1. SrBiO(BO3) (space group C2/m): r²SCAN with spin–orbit coupling spin splitting ΔEVB 0.00 meV, valence-band spin-splitting coefficient α 0.00 eV Å, spin splitting of the conduction band 0.00 meV, SOC-induced spin-splitting parameter α (conduction band) 0.00 eV Å
2. KNa4H5 (space group C2/m): r²SCAN with spin–orbit coupling spin splitting ΔEVB 0.00 meV, valence-band spin-splitting coefficient α 0.00 eV Å, spin splitting of the conduction band 0.00 meV, SOC-induced spin-splitting parameter α (conduction band) 0.00 eV Å
3. Bi2Te2BrCl (space group P3m1): r²SCAN with spin–orbit coupling spin splitting ΔEVB 170 meV, spin splitting of the conduction band 110 meV, SOC-induced spin-splitting parameter α (conduction band) 1.9 eV Å
4. CaMgO2 (space group Pnma): r²SCAN with spin–orbit coupling spin splitting ΔEVB 0.00 meV, valence-band spin-splitting coefficient α 0.00 eV Å, spin splitting of the conduction band 0.00 meV, SOC-induced spin-splitting parameter α (conduction band) 0.00 eV Å
5. C3H3N5O4 (space group P21/c): r²SCAN with spin–orbit coupling spin splitting ΔEVB 0.00 meV, valence-band spin-splitting coefficient α 0.00 eV Å, spin splitting of the conduction band 0.00 meV, SOC-induced spin-splitting parameter α (conduction band) 0.00 eV Å
6. K2HgZnF6 (space group Fm-3m): r²SCAN with spin–orbit coupling spin splitting ΔEVB 0.00 meV, valence-band spin-splitting coefficient α 0.00 eV Å, spin splitting of the conduction band 0.00 meV, SOC-induced spin-splitting parameter α (conduction band) 0.00 eV Å
7. KGaBr6 (space group P1): r²SCAN with spin–orbit coupling spin splitting ΔEVB 81 meV, spin splitting of the conduction band 4 meV
8. Na2HfCl6 (space group R-3): r²SCAN with spin–orbit coupling spin splitting ΔEVB 0.00 meV, valence-band spin-splitting coefficient α 0.00 eV Å, conduction-band split-off energy 0.31 eV, spin splitting of the conduction band 0.00 meV, SOC-induced spin-splitting parameter α (conduction band) 0.00 eV Å